crystal & case & theory & remark & isotropic ¹³⁹La hyperfine coupling a [MHz] & axial ¹³⁹La hyperfine coupling b (A∥ = a + 2b) [MHz] \\
\hline
hexagonal lanthanum oxide & O-site N neighboring an O vacancy defect, charge 0, spin 1/2, on the O site with 6 La at a mean 2.73 Å and the O site with 4 La at a mean 2.39 Å, about Cs symmetry, nucleus: La with 6 O at 2.30 to 2.73 Å, with the most spin & r2SCAN on HSE06 geometries & the isotropic part lacks core polarization & 158 & 24.1 \\